Calculations on the dipolar dissociation (DD) channel e⁻ + BBr2(SH) → [SH]⁻ + [BBr2]⁺ + e⁻ (gas phase) with r2SCAN-D4//ωB97X-D3(BJ) (remark: not checked against measurements) yield a thermodynamic threshold (T = 0 K) of 9.30 eV.

Calculations on the reaction [C7H5O2]* + Ru(tmm)(CO)3 → [C7H5O2]Ru(tmm)(CO)2* + CO (Ru(tmm)(CO)3 = tricarbonyl(trimethylenemethane)ruthenium) at a full inhibitor layer of benzoic acid (bound by PhCOOH + NH2* → C7H5O2* + NH3; 4.3 per nm²), less one molecule per cell, on amorphous Si3N4 with surface densities of 4.3 NH2 and 4.3 NH per nm² (slab cell with a surface area of 1.16 nm²) with ωB97M-V//r2SCAN+rVV10 (remark: not checked against measurements; its edge-sharing tetrahedra may be unusually reactive; one patch of a glass that a learned potential made; the slab has a lower form) yield an energy of the transition state with respect to the separated reactants of 1.04 eV, a reaction barrier from the adsorbed state of 1.69 eV, a reaction energy before product desorption, relative to the separated reactants of 0.78 eV and an energy of the separated products relative to the separated reactants of 0.80 eV.

With HSE06-D3(BJ)//r2SCAN+rVV10, we obtain for the reaction 2 P (top layer) → P2(g) + a dimer vacancy (desorption of a group V dimer) at the two atoms of one dimer (bare P and bare P) on clean Si(001)-2×1, with its top layer of P (2.36 nm² cell) (remark: not checked against measurements; for the first to leave a perfect terrace) an E_rxn to fully separated products of 6.10 eV.

Calculations on the twin lamella three spacings thick on (111) in GaP (F-43m) (both faces together) with LDA on r2SCAN geometries (remark: not checked against measurements) yield a planar fault energy of 34.4 mJ/m².